compound; space group; system; theory; ΔH_f [eV atom⁻¹]; observed
InSnF6; R-3, No. 148; -; DFT-PBEsol; -2.37; -
BaGaON; Cmce, No. 64; -; DFT-r2SCAN; -1.53; -
KBa3AgHgSb2; Pmm2, No. 25; -; DFT-r2SCAN; -0.82; -
Ba8Al16O31; P1, No. 1; -; DFT-r2SCAN; -3.27; -
K3Cu5Se5; C222_1, No. 20; -; r2SCAN+rVV10; -0.57; -
BaZnBe2(BO3)2F2; P-3; -; DFT-HSE06; -2.83; -
InSbS; Pnma, No. 62; -; r2SCAN+rVV10; -0.49; -
P4S6; F-43m, No. 216; -; r2SCAN+rVV10; -0.12; P2S3 (phase not stated): formation enthalpy -19.2 kcal/mol, or -0.167 eV/atom (298 K)
CaAlGeN3; Cc, No. 9; -; r2SCAN+rVV10; -1.15; -
ordered WGe0.25Si1.75; P4/mmm, No. 123; -; DFT-r2SCAN; 0.01; -
LuYCo4; Immm, No. 71; no spin; DFT-r2SCAN; 0.10; -
Be4MoO7; F-43m, No. 216; -; DFT-r2SCAN; -2.61; -
AsOCl; P2_12_12_1, No. 19; -; r2SCAN+D4; -1.12; -
CeVO3; P21/m; -; r2SCAN+U; -3.22; -
CsHgSb; I4/mmm, No. 139; -; r2SCAN+rVV10; -0.31; -
Sb2Se; P-3m1, No. 164; -; r2SCAN+D4; -0.14; -
ordered W0.5Mo0.5S2; P-3m1, No. 164; -; r2SCAN+rVV10; -0.95; -
GaV4N3; P6_3/mmc, No. 194; -; DFT (LDA); -1.21; -
IrSi3As3; Pmn2_1, No. 31; -; DFT-r2SCAN; -0.29; -
Li4Mg2AlSi; P-4m2, No. 115; -; DFT-r2SCAN; -0.17; -
Ti2Nb2Zn; I4/mmm, No. 139; -; DFT-r2SCAN; -0.10; -
K2CuCdSiAs3; Pm, No. 6; -; r2SCAN+rVV10; -0.28; -
KLa2Ga3Ge5As4O2; P21/m; -; DFT-HSE06; -1.05; -
ScCo2B2; Imm2, No. 44; -; DFT-r2SCAN; -0.37; -